At the rev-vdW-DF2 level, the P adatom on Pd(111) (1.7 P/nm², most stable site) shows a height of P above the clean surface's top atoms of 1.53 Å, a distance from P to the nearest Pd of 2.22 Å and a Bader charge of P of 0.38 e.